Computed values

According to r²SCAN, K3Sm(PO4)2 [P2_1/m, no. 11] has a hole mass (at 3° from a) of 7.5 m_e, a hole mass (along b) of 10 m_e and a hole mass (at 3° from the normal to the ab plane) of 22 m_e.
According to r²SCAN, CaYGa6 [Pmm2, no. 25] has a nearest neighbours (Ga–Ga) of 2.72 Å, a nearest neighbours (Y–Ga) of 3.05 Å and a nearest neighbours (Ca–Ga) of 3.07 Å.
At the r²SCAN level, TaW3B4 [Pmm2, no. 25] shows a field gradient Vzz (Ta) of -2.20 ×10²¹ V/m², a field gradient's asymmetry (Ta) of 0.55, a quadrupole coupling size (Ta) of 168 MHz and a highest NQR line (Ta) of 34.9 MHz.
At the r²SCAN level, Sc4Ni2Pd [R-3m] shows a states at the Fermi level of 0.71 per eV per atom.
At the r²SCAN level, BaAu [Pm-3m, no. 221] shows a plasma frequency of 5.42 eV, a rms Fermi velocity of 6.65 ×10⁵ m/s and a resistivity times mean free path of 11.6 ×10⁻¹⁶ Ω m².
According to r2SCAN+rVV10, RbBaVS4 [P21/m] has a quadrupole coupling size (Ba) of 38.6 MHz, a highest NQR line (Ba) of 21.3 MHz, a field gradient Vzz (V) of -1.80 ×10²¹ V/m², a field gradient's asymmetry (V) of 0.47, a quadrupole coupling size (V) of 2.26 MHz and a highest NQR line (V) of 0.474 MHz.
At the r²SCAN level, Ba6MgAl [I4/mmm, no. 139] shows a nearest neighbours (Ba–Al) of 3.67 Å, a nearest neighbours (Ba–Mg) of 3.67 Å and a nearest neighbours (Ba–Ba) of 4.20 Å.
According to r²SCAN, TlPbAs3S6 [Fdd2] has a hole mass (along c) of 3.7 m_e, a hole mass (along a) of 4.5 m_e and a hole mass (along b) of 4.7 m_e.
At the r²SCAN level, MoNi6Cu [P4/mmm] shows an energy of formation of 0.0 eV per atom.
At the HSE level, potassium red bronze (KMo3O9) shows a calculated band gap of 1.1 eV.
According to r²SCAN, Ca3MgIn2 [P4/mmm] has a states at the Fermi level per eV per atom of its element (Ca 3d) of 0.46, a states at the Fermi level per eV per atom of its element (In 5s) of 0.032 and a states at the Fermi level per eV per atom of its element (In 5p) of 0.60.
At the r²SCAN level, TiNbAl2 [P4/mmm, no. 123] shows a unscreened plasma energy of free electrons of 5.26 eV, a least unscreened plasma energy over polarisations of 5.06 eV, a lowest plasmon of 16.39 eV, a plasmonic quality −ε1/ε2 at 633 nm of 0.11, a sunlight absorbed by an opaque piece of 40 % and a daylight through a 10 nm film of 28 %.